Calculated properties

When an isolated Ir adatom on Ni(111) is calculated with RPBE, the distance to the nearest Ni atom (at its lowest site) is 2.34 Å, the height above the clean surface's outermost atom (at its lowest site) is 1.81 Å, the Bader charge (at its lowest site) is -0.31 e, the magnitude of its Hirshfeld spin moment (at its lowest site) is 1.59 μB and the energy in the hcp hollow less that in the fcc hollow is -0.007 eV. When an H atom (of a hydroxyl; nearest O at 1.030 and 1.47 Å; its O has Zn at 1.98 Å (which has 4 O), Zn at 1.99 Å (5 O), In at 2.13 Å (5 O)) at interstitial H (charge +1; as a hydroxyl; nearest metals Zn at 2.4 Å, Zn at 2.5 Å, Zn at 2.6 Å, Ga at 2.6 Å and In at 2.6 Å) in amorphous phase of InGaZnO<sub>4</sub> (270 K/ps quench) is calculated with r2SCAN meta-GGA (remark: such values missed their lab check, which had only other elements; a learned potential made the glass), the quadrupole coupling C_Q of ²H is 0.130 MHz and the field-gradient asymmetry η is 0.09. We ran rev-vdW-DF2 on a single Ti adatom on clean tetragonal W<sub>2</sub>N(001) (β-Mo<sub>2</sub>N structure) (remark: the same calculation in r2SCAN+rVV10 missed its lab check on metal adatoms; the surface is metastable, as it has a lower form; one such structure, met by chance) and found that its adsorption energy from the free atom, once it has entered or rearranged the surface is -6.045 eV. When Mo(CO)6 adsorbed on a full inhibitor layer of butanal (bound by butanal → C4H8O*; 0.9 per nm²) on amorphous Si3N4 with 4.3 NH2 and 4.3 NH per nm² (1.16 nm² cell, gas at 10 Pa) is calculated with transition-state theory on rev-vdW-DF2//r²SCAN+rVV10 (remark: not checked against measurements; one patch of a glass that a learned potential made; the slab has a lower form; with estimated vibrations), the log10 of the equilibrium fractional coverage by the intact molecule, ignoring reactions (250 °C) is -8.9. When HNMe2 adsorbed on bare TiN(100) (non-dissociative adsorption, θ = 0.86 nm⁻²) is calculated with RPA@PBEsol//r²SCAN+rVV10 (remark: not checked against measurements), the adsorption energy (negative if bound) is -1.00 eV. We ran scalar-relativistic r²SCAN on a pair of neutral S and Ru atoms in vacuum (lowest-energy state found, classical scattering from the repulsive branch, Ru incident on S at rest, as a function of laboratory energy) (remark: not checked against measurements) and found that its nuclear stopping cross section (at 415 eV) is 553 eV Å², its nuclear stopping cross section (at 1246 eV) is 1060 eV Å², its nuclear stopping cross section (at 4153 eV) is 1820 eV Å² and its nuclear stopping cross section (at 12458 eV) is 2650 eV Å². We ran r²SCAN+rVV10 on Ge_ad on free-standing ML 2H-MoS<sub>2</sub> (remark: the carrier is lower when delocalised; such values missed their lab check) and found that its transition level above valence band (0/-1) is 2.31 eV, its transition level below conduction band (0/-1) is -0.54 eV and its transition level relative to the vacuum level (0/-1) is -3.85 eV. We ran r²SCAN-D4//ωB97X-D3(BJ) on the electron-attachment-induced fragmentation of vapor-phase SiH<sub>2</sub>I<sub>2</sub> into SiH<sub>2</sub>I⁻ and neutral I (remark: not checked against measurements) and found that its thermochemical threshold energy at 0 K is 0.95 eV. We ran optB88-vdW//r²SCAN+rVV10 on the reaction Mo(PhEt)2 → C16H19Mo* + H* (by C-H scission; Mo(PhEt)2 = bis(ethylbenzene)molybdenum) on clean molybdenum (110) surface (A = 1.12 nm² per cell) (remark: not checked against measurements; a structure isn't fully relaxed) and found that its reaction energy (from the separated reactants to the adsorbed products, with the surface annealed) is -4.21 eV. When BCl adsorbed on Rh(111) is calculated with rev-vdW-DF2, the net Bader charge on the adsorbate is 0.16 e, the work function change on adsorption (one adsorbate per 1.01 nm²) is 0.10 eV and the highest harmonic wavenumber of the adsorbate is 886 cm-1. When the gas-phase ion-pair formation e⁻ + GaF(OH)2 → GaF(OH)⁺ + OH⁻ + e⁻ is calculated with ωB97M-V//ωB97X-D3(BJ) (remark: not checked against measurements), the thermochemical threshold energy at 0 K is 11.01 eV. When the gas-phase dissociative electron attachment e⁻ + GaH2(OSiMe3) → GaH2⁻ + OSiMe3 is calculated with ωB97M-V//ωB97X-D3(BJ) (remark: not checked against measurements), the thermochemical threshold energy at 0 K is 3.54 eV. When a 6-atom Ru cluster on bare CoSi<sub>2</sub>(111), ending in a Si-Co-Si trilayer (best structure from the search, no reaction with the substrate) is calculated with r²SCAN+rVV10 (remark: this method missed its lab check; rests on an intact structure that is metastable against reacting with the surface; the flat form isn't level), the energy to split into adsorbed clusters of 4 and 2 atoms is -0.57 eV and the energy to split into adsorbed clusters of 3 and 3 atoms is -0.57 eV. We ran r2SCAN meta-GGA on a Ge-on-Ti substitution in Ti<sub>2</sub>N (space group P4<sub>2</sub>/mnm, No. 136) (chemical potentials bounded by the elemental phases or spontaneous vacancy formation, competing compounds not considered) (remark: not checked against measurements) and found that its solution energy (Ti-rich, Ge from bulk Ge) is 3.83 eV and its solution energy (N-rich, Ge from bulk Ge) is 1.63 eV. When interstitial F in Si<sub>2</sub>CN<sub>4</sub> (space group Aea2, No. 41) (using elemental reference phases for the atomic chemical potentials) is calculated with r²SCAN with HSE06 band edges (remark: a lower state may be missing; not checked against measurements), the formation energy with Fermi level in mid gap is -2.25 eV and the most stable charge with Fermi level in mid gap is -1 e. When MoOBr4 (space group P-1) is calculated with optB88-vdW//rev-vdW-DF2 (remark: not checked against measurements; has imaginary modes), the harmonic free energy of formation at 200 °C (from solid Mo and O2 gas at 1 bar and Br2 gas at 1 bar) is -0.775 eV/atom, the harmonic free energy of formation at 300 °C (from solid Mo and O2 gas at 1 bar and Br2 gas at 1 bar) is -0.712 eV/atom and the harmonic free energy of formation at 400 °C (from solid Mo and O2 gas at 1 bar and Br2 gas at 1 bar) is -0.650 eV/atom. We ran CCSD(T)//ωB97X-D3(BJ) on gaseous c-C6H12 (name: cyclohexane) and found that its vertical ionization energy is 10.70 eV and its adiabatic ionization energy is 9.86 eV. When the aqueous Si(OSiH<sub>3</sub>)<sub>3</sub>-OSiH<sub>3</sub> + HF<sub>2</sub>⁻ reaction (Si–O cleavage, SiO<sub>2</sub> cluster model) (extra explicit waters: 3, etchant: 1 M, mechanism: associative) is calculated with ωB97M-V/C-PCM//B3LYP-D4 (remark: this method missed its lab check; the change with temperature is unreliable), the log10 of the Eyring rate per bond in s⁻¹ (80 °C, 1 mol/L of etchant) is 1.6. We ran rev-vdW-DF2//r²SCAN+rVV10 on tetrakis(dimethylamido)hafnium adsorbed on a full inhibitor layer of trichloro(propyl)silane (bound by Si(nPr)Cl3 → SiC3H7Cl* + 2 Cl*; 1.3 per nm²), less one molecule per cell, on clean ruthenium (0001) surface (A = 1.57 nm² per cell) (remark: not checked against measurements; the inhibitors move aside, over an unknown barrier) and found that its molecular adsorption energy (negative if bound) is -3.24 eV. We ran HSE06 hybrid DFT on the N–vacancy complex (N<sub>O</sub>–V<sub>Zn</sub>) in ZnO (charge 0, spin 1/2, about C1 symmetry, nucleus: Zn with 4 O at 1.94 to 2.06 Å, 2.89 Å from the atom with the most spin) (remark: this charge is never the stable one; the isotropic part lacks core polarization) and found that its isotropic ⁶⁷Zn hyperfine coupling a is 0.40 MHz and its axial ⁶⁷Zn hyperfine coupling b (A∥ = a + 2b) is 0.72 MHz. We ran a mean-field microkinetic model on rev-vdW-DF2 (worse than guessing on published processes) on thermal ALD of TiSi2 on Si-terminated C54-TiSi2(111) from TiBr4, then SiH3CH3 (doses: 10 Pa for 2 s then 100 Pa for 10 s, with 5 s purges) (remark: this model missed its lab check; saturation is unsure, as dense layers rebuild the surface; no growth of TiSi2, with solid C favoured; that may be false, as this functional puts deposition too far uphill; not yet steady) and found that its net Si growth per cycle (200 °C) is 0.00 atoms/nm² and its net Ti growth per cycle (200 °C) is 0.00 atoms/nm². When interstitial As in α-Ga<sub>2</sub>O<sub>3</sub> (space group R-3c, No. 167) is calculated with DD-RSH-CAM (remark: a lower state may be missing; a charge may not be stable; a further charge may be stable; this method missed its lab check), the lowest stable charge is -1 e. We ran r2SCAN meta-GGA on an In atom (bonded to 6 O at 2.08 to 2.32 Å) in amorphous In-Ga-Zn oxide (In:Ga:Zn = 4:2:3) (defect-free, quenched sample 2) (remark: such values missed their lab check, which had only other elements; a learned potential made the glass; the sign means little, as η is near 1) and found that its quadrupole coupling C_Q of ¹¹⁵In is -149 MHz and its field-gradient asymmetry η is 0.90. When Pb<sub>5</sub>Sc<sub>6</sub> (space group Ibam, No. 72) (lattice parameters ordered b > a > c) is calculated with r2SCAN meta-GGA, the lattice constant a is 8.954 Å, the lattice constant b is 19.363 Å and the lattice constant c is 6.235 Å.